DFT results

- AgAuLiPO4 (space group I-4): r2SCAN meta-GGA (remark: doubtful: the cell and its end members may not have kept one structure) E_mix (ref. Ag2LiPO4 and Au2LiPO4, both I-4) 1.893 meV/atom